Calculated properties

Calculations on Pb$_{2}$BaTe$_{3}$ (P$\bar{3}$m1, trigonal) (+0.5% biaxial strain in the (0001) plane) with evGW0@PBEsol yield a calculated minimum vertical band gap of 1.741 eV and a median photon energy of the optical transitions of 3.357 eV. With evGW0@r2SCAN, we obtain for AuYSrS$_{3}$ (P2$_{1}$/m, monoclinic) a calculated minimum vertical band gap of 1.125 eV.